## tetragonal TiFe$_3$Al$_2$ (space group P4/mmm, no. 123)
PBEsol+DMFT results
largest lasting moment of a d shell in the paramagnet: 0.807 μB
largest instantaneous moment of a d shell: 1.804 μB
mass enhancement of the quasiparticles: 1.712

## monoclinic CaAgAuGeS$_2$Se$_2$ (space group C2, no. 5)
TM results
hole mass (harmonic mean over directions): 0.540 m_e

## monoclinic CuIn$_3$ (space group P2$_1$/m, no. 11)
PET-MAD-S 1.6 (machine-learned potential) results
remark: doubtful
formation energy: 0.02 eV per atom

## hexagonal Ir$_2$B$_3$ (space group P6$_3$/mmc, no. 194)
PET-OMat-S (machine-learned potential) results
elastic constant C44: 110.0 GPa
Poisson's ratio (Hill average): 0.376
longitudinal speed of sound in a polycrystal: 5.229 km/s
transverse speed of sound in a polycrystal: 2.334 km/s
elastic Debye temperature: 362.4 K